DFT results

Q: What does HSE06 ΔSCF on r2SCAN+rVV10 geometries give for a surface Zn atom (bonded to 4 O; 1.3 Å below the adsorbate-free surface's top heavy atom; one of 2 alike) beside the adsorbed product of the step OH* + H2S → SH* + H2O on hydroxyl-terminated wurtzite ZnO(0001) with bridging OH at a surface density of 5.6 nm⁻² (adsorbate coverage of 0.92 per nm²) (remark: its lab check passed, but had no case like this; the slab has an unscreened polarization field; the slab's own field lowers the top's lines by roughly 0.2 eV against the substrate's; its calibration, in a metal, may not carry over; the product may have lower forms)?
A: The Zn 2p3/2 core ionization energy (relative to the vacuum level of the surface with no adsorbate, calibrated using one experimental peak) is 1024.78 eV.